crystal	case	functional	substitutional energy [eV]
C15 NbCr₂	Mo-on-Cr substitution, sublattice concentration 1/16	PBEsol	0.36